formula, space group, system, functional, remark, result
baddeleyite-type HfO2, -, "Sc(Hf)–Lu(Hf), charge -1, spin 1/2, about C1 symmetry, nucleus: O with 1 Sc at 2.10 Å, 1 Hf at 2.20 Å and 1 Lu at 2.24 Å, with the most spin", r2SCAN on HSE06 geometries, this charge is never the stable one, e²qQ/h for ¹⁷O -12.9 MHz; ∫(ρ↑ − ρ↓) dV over the atom's Voronoi cell 0.726 electrons
HfSiO4, I41/amd, "V(O)–Si(Hf), charge +1, spin 1/2, about Cs symmetry, nucleus: O with 1 Si at 1.63 Å and 2 Hf at 2.09 to 2.31 Å, 3.27 Å from the atom with the most spin, mean of 2 alike", r2SCAN on HSE06 geometries, "this charge is never the stable one; the sign means little, as η is near 1", e²qQ/h for ¹⁷O -2.73 MHz